- monoclinic HfO₂(001) hydroxylated to 7.6 bridged OH groups/nm², C atom (bonded to 3 H and C) of intact adsorbed EtOH, adsorbed at a surface density of 0.95 × 10¹⁴ per cm²: r²SCAN+rVV10 bond distance R(C–H) 1.09 Å, C–C bond length 1.51 Å, z coordinate relative to the highest non-hydrogen atom of the slab without adsorbate 2.6 Å